{"formula": "Sr₅Ga₆O₁₄(001) slab", "sg": "P2₁/c", "case": "terminated by a half layer of Sr over Sr, from the bulk band edges", "xc": "HSE06", "VBM depth below vacuum [eV]": 3.75}
{"formula": "ordered ZnTe₀.₂Se₀.₈(001) slab", "sg": "I4̄m2", "case": "terminated by a half layer of Zn over Se, Zn, Se, Zn and Te, from the bulk band edges", "xc": "r2SCAN", "VBM depth below vacuum [eV]": 5.38}
{"formula": "BaSr2GaO4F", "sg": "I4/mcm", "case": "(112) surface, ending in half a plane of Ba2Sr2O2 over 2 O, from the bulk band edges", "xc": "HSE06", "VBM depth below vacuum [eV]": 3.95}
{"formula": "Zn2SnO4", "sg": "Cmmm", "case": "(110) surface, ending in Zn over O, from the bulk band edges", "xc": "HSE06", "VBM depth below vacuum [eV]": 7.27, "measured": "Zn2SnO4 (Fd-3m): ionisation energy 7.94 eV"}